DFT results

orthorhombic TaTiSi2 (space group Pmc2_1, #26), superlattice period 2 + 2 by SCAN → N(E) within ~0.4 eV of E_F 0.481 states/eV per atom
hexagonal Sc2Al (space group P6_3/mmc, #194) by PBEsol → N(E) within ~0.4 eV of E_F 1.133 states/eV per atom